Simulation summary

crystal & symmetry & method & result \\
\hline
LiAgPuCl6 & P-31c, trigonal & r²SCAN+rVV10 & net magnetic moment μ 0.4 μB per atom \\
YNi & Cmcm, orthorhombic & r2SCAN meta-GGA & real part of the relative permittivity at 633 nm -6.3; imaginary dielectric function ε2(633 nm) 20 \\
Ca2CuNiN2 & Pmmm, orthorhombic & r2SCAN meta-GGA & lightness (L*) 60; CIE 1976 a* coordinate 3; b* value -1; C*ab 3 \\
Mn2NiGe & F-43m & r2SCAN meta-GGA & dip position in the reflection spectrum 510 nm; reflectivity at the bottom of the spectral dip 43 % \\
breyite (CaSiO3) & P-1 & r2SCAN meta-GGA & ⟨V_Bader⟩(Ca) 12.2 Å^3; ⟨V_Bader⟩(Si) 2.8 Å^3; ⟨V_Bader⟩(O) 15.9 Å^3 \\
Hf4Zr2Ga3N3 & C2/c, monoclinic & r2SCAN meta-GGA & formation enthalpy -1.2 eV/atom \\
C15 ZrMo2 & Fd-3m & r2SCAN meta-GGA & ⟨V_Bader⟩(Zr) 14.9 Å^3; ⟨V_Bader⟩(Mo) 20.0 Å^3 \\
Sr3Zn4Si4 & Immm & r2SCAN meta-GGA & ⟨V_Bader⟩(Sr) 19.0 Å^3; ⟨V_Bader⟩(Zn) 18.9 Å^3; ⟨V_Bader⟩(Si) 25.9 Å^3 \\